First-principles data

* (111)-oriented palladium with a clean surface, etch step CF4(g) → CF3 (on 1 Pd) + F (on 3 Pd) (CF4 breaking its C-F bond), cell area 1.05 nm²: rev-vdW-DF2//r2SCAN+rVV10 (remark: not checked against measurements; its electronic state is in doubt) adsorption energy E_ads prior to reaction, with negative values for exothermic adsorption -0.14 eV, reaction energy from the separated reactants to the product 0.36 eV
* amorphous-phase AlOF, ligand transfer F* + Hacac → acac* + HF, which hands acac to a top Al atom (originally bonded to 4 F and 2 O), cell area 1.39 nm²: HSE06-D3(BJ)//r2SCAN+rVV10 (remark: not checked against measurements; one site of one small amorphous model; the starting site has a lower form) adsorption energy E_ads prior to reaction, with negative values for exothermic adsorption -1.33 eV, ΔE_rxn (separated reactants → separated products, lowest-energy surface configuration found) -0.79 eV
* MgCl2 (10-14), ligand transfer Cl* + H(Me2amd) → Me2amd* + HCl (Me2amd = N,N'-dimethylacetamidinate), which hands Me2amd to a top Mg atom (originally bonded to 5 Cl), cell area 1.56 nm²: RPBE//r2SCAN+rVV10 (remark: not checked against measurements) adsorption energy E_ads prior to reaction, with negative values for exothermic adsorption -0.57 eV, ΔE_rxn (separated reactants → adsorbed products, before desorption) 1.38 eV, ΔE_rxn (separated reactants → separated products, lowest-energy surface configuration found) 0.89 eV
* clean Si(001)-2×1 at an in-plane strain of −1.5%, reaction Si2H6(g) → Si2H5* + H* (dissociative adsorption) at the two atoms of one dimer (bare Si and bare Si), surface supercell of 2.29 nm²: HSE06-D3(BJ)//r2SCAN+rVV10 (remark: not checked against measurements) E_ads of the unreacted molecule (negative = bound) -0.84 eV, reaction energy relative to the separated reactants -2.68 eV
* bare amorphous Al2O3, ligand transfer O* + Hacac → O-H* + acac*, which hands acac to a top Al atom (originally bonded to 3 O), 1.11 nm² cell: r2SCAN+rVV10 (remark: not checked against measurements; one patch of a glass that a learned potential made) adsorption energy E_ads prior to reaction, with negative values for exothermic adsorption -1.84 eV, reaction energy from the separated reactants to the product -2.78 eV, reaction energy (from the separated reactants to the product, in the surface's lowest form found) -3.17 eV
* dimerized Si0.5Ge0.5(100) with OH at the Si end and H at the Ge end of each dimer, on alternating sides of the row, etch step (*Ge)(*GeH)(*Si)Si(OH) + H2O(g) → (*Ge)(*GeH)Si(OH)2 + *SiH (H2O breaking the Si-Si back bond), silicon atom with starting bonds of 1.66 Å to oxygen, 2.36 Å to silicon and 2.40 and 2.47 Å to germanium, losing the 2.36 Å bond, 1.22 nm² simulation cell: HSE06-D3(BJ)//r2SCAN+rVV10 with a ωB97M-V cluster correction (remark: not checked against measurements; one random arrangement of the alloy) adsorption energy ΔE_ads of the unreacted species (more negative = more strongly bound) -0.63 eV, reaction energy from separated reactants to product -0.66 eV
* amorphous SiO2 with 1.4 free OH per nm², ligand transfer O* + PCl3 → O-PCl2* + Cl*, which hands Cl to a top Si atom (originally bonded to 4 O), cell area 1.45 nm²: ωB97M-V//r2SCAN+rVV10 (remark: not checked against measurements; one patch of a glass that a learned potential made; the site is in a strained three-membered ring; the surface is metastable, as it has a lower form) adsorption energy E_ads prior to reaction, with negative values for exothermic adsorption -0.54 eV, reaction energy from the separated reactants to the product -1.63 eV, ΔE_rxn (separated reactants → product, most favourable site found) -1.77 eV
* clean GaP(001)-2×4 with mixed dimers, reaction Ga(CH3)3(g) → Ga(CH3)2* + CH3* (dissociative adsorption; Ga(CH3)2 goes to the P atom and CH3 to the Ga atom) at the two atoms of one dimer (bare Ga and bare P), 2.36 nm² cell: ωB97M-V//r2SCAN+rVV10 (remark: not checked against measurements) E_ads of the unreacted molecule (negative = bound) -0.81 eV, reaction energy relative to the separated reactants -1.37 eV
* (111)B-oriented GaAs with a clean 2×2 surface, reaction AsH3(g) → AsH2* + H* (dissociative adsorption) at two atoms of one trimer (bare As and bare As), surface supercell of 1.66 nm²: HSE06-D3(BJ)//r2SCAN+rVV10 (remark: not checked against measurements) E_ads of the unreacted molecule (negative = bound) -0.42 eV, reaction energy relative to the separated reactants -0.44 eV
* bare GaN(10-10), reaction Ga(CH3)3(g) → Ga(CH3)2* + CH3* (dissociative adsorption; Ga(CH3)2 goes to the N atom and CH3 to the Ga atom) at two top atoms that surface each other across a trough (bare Ga and bare N), surface supercell of 1.32 nm²: ωB97M-V//r2SCAN+rVV10 (remark: not checked against measurements) E_ads of the unreacted molecule (negative = bound) -1.75 eV, reaction energy relative to the separated reactants -2.06 eV
* clean Si(001)-2×1 with a single Sn atom at the nearest non-bonded equivalent surface site, reaction SiH4(g) → SiH3* + H* (dissociative adsorption) at the two atoms of one dimer (bare Si and bare Si), surface supercell of 2.36 nm²: rev-vdW-DF2//r2SCAN+rVV10 (remark: not checked against measurements) E_ads of the unreacted molecule (negative = bound) -0.32 eV, reaction energy relative to the separated reactants -1.99 eV
* unpassivated, adsorbate-free Ge(001) surface, 2×1, reaction SiH4(g) → SiH3* + H* (dissociative adsorption) at neighbouring atoms of two dimers in one row (bare Ge and bare Ge), surface supercell of 2.56 nm²: HSE06-D3(BJ)//r2SCAN+rVV10 (remark: not checked against measurements) E_ads of the unreacted molecule (negative = bound) -0.48 eV, reaction energy relative to the separated reactants -1.35 eV